We ran PBEsol on hexagonal Ru2Si (P-62m) and found that its N(E) within ~0.2 eV of E_F is 0.741 states/eV per atom, its G_VRH is 110.0 GPa, its Young's modulus (Voigt–Reuss–Hill average) is 290.7 GPa, its single-crystal elastic constant C11 is 402.4 GPa, its single-crystal elastic constant C12 is 255.7 GPa and its single-crystal elastic constant C13 is 182.9 GPa.
We ran WC on rock-salt NaBr (Fm-3m) (-1.5% biaxial strain in the (110) plane) and found that its directional harmonic mean hole mass ⟨1/m_h*⟩⁻¹ is 0.994 m0.